Calculated properties

DFT-PBEsol gives Ga3NP2 in P3m1 a formation energy of -0.3 eV atom⁻¹.
rev-vdW-DF2 gives TlAuBr4 in C2/m a formation energy of -0.6 eV atom⁻¹.
In the lab, SnS (Pnma) shows a formation enthalpy of -100 kJ/mol (298 K). DFT-HSE06 gives SnS in P63/mmc (remark: doubtful: it includes the strain energy of another functional's geometry) a formation energy of -0.2 eV atom⁻¹.
MACE-MPA-0 (machine-learned potential) predicts that SnSi4Ge5 in Imm2 has a formation energy of 0.1 eV atom⁻¹.